Task: estimate the rev-vdW-DF2 result for the Cl adatom on I-precovered, Al-terminated Al3Ta(110) (4.3 I/nm²) (A = 1.4 nm²).
Answer: shortest bond from adsorbate Cl to surface Al 2.36 Å